Simulation summary

BaIrZnIn (space group R3m), Cu_Zn center, 1 in 8 by PBEsol => density of states N(E) averaged over approximately EF ± 0.4 eV 0.585 states/eV per atom
Sc₄Co₂Cu (space group R3̄m) by r2SCAN+rVV10 => E_form -0.17 eV/atom
GaAl6P6As (space group R3m), neutral Al vacancy (site 3 of 6), 42-atom cell, from the pure elements by PBEsol (remark: doubtful) => defect formation enthalpy ΔHf 4.99 eV
kotulskite (PdTe) (space group P63/mmc), W substituting for Pd, 1 in 16 by r²SCAN => density of states N(E) averaged over approximately EF ± 0.4 eV 0.578 states/eV per atom
PtAl4Ge, (101) film, about 14 Å thick (on the ordered crystal's own axes), with Ga for the outermost Al by PBEsol => density of states N(E) averaged over approximately EF ± 0.2 eV 0.273 states/eV per atom
ScCr₂Te₄(001) surface (space group C2/m), 6.1 Å film by PBEsol => net magnetization 0.36 μ_B/atom
Hf₂NbCN₂(110) surface (space group I4mm), 11.2 Å film by rMS-RPBEl => calculated bandgap 0.00 eV
Ti₂TaNi (space group P4/mmm) by r²SCAN => lattice constant a 2.926 angstrom, cell parameter along the c axis 7.253 angstrom, mass density 8.970 g/cm³, average distance from each atom to its closest neighbor 2.679 angstrom, average distance from Ni to its 8 nearest neighbors 2.602 angstrom
IrCuAl₂(110) surface (space group Cmme), 4.3 Å film by PBEsol => density of states N(E) averaged over approximately EF ± 0.2 eV 0.564 states/eV per atom
InGa₃Te₄ (space group P6₃mc), Sn_Ga center (site 1 of 3), 1 in 18 by PET-OMAD-S+D3(BJ) (machine-learned potential) => substitutional energy 0.82 eV
Ti₄TaRu₃Cu₂ (space group Cm), Cu_Ru× center (site 1 of 3), 30-atom cell, from the pure elements by PBEsol => defect formation enthalpy ΔHf 0.97 eV
Ga₅Al₃Se₄S₄ (space group P3m1), Al_Ga× center (site 2 of 5), 48-atom cell, from the pure elements by LDA (remark: doubtful: it includes the strain energy of another functional's geometry) => defect formation enthalpy ΔHf -0.31 eV
MgSc₄AgZn₂ (space group R3̄m), Hg_Ag center, 14.3% Hg by optB88-vdW => density of states N(E) averaged over approximately EF ± 0.4 eV 0.970 states/eV per atom
Hf₃MnN (space group Cmcm), v_Hf× center (site 1 of 2), 30-atom cell by r²SCAN => maximum host-atom displacement Δr_max 0.241 angstrom
Ni₂CuAl(110) surface (space group Pmmm), 6.2 Å film by r²SCAN => specific surface energy 1.83 J/m^2
Cs₂ScTlI₆ (space group R3̄), Se_I center, 1 in 18 by PBEsol => substitutional energy 1.60 eV